Simulation summary

GGA-PBEsol gives SSn4Te3 in R-3m an atomic volume of 29.0 A^3/atom.
r2SCAN meta-GGA gives AlCo3Pt2 in P2/m (remark: doubtful: the cell isn't fully relaxed) an atomic volume of 13.2 A^3/atom.
r2SCAN meta-GGA predicts that Hf3O8Zr in P-4m2 has an atomic volume of 11.1 A^3/atom.
HSE06 hybrid DFT predicts that HfPtRhSi in I-4m2 has an atomic volume of 15.3 A^3/atom.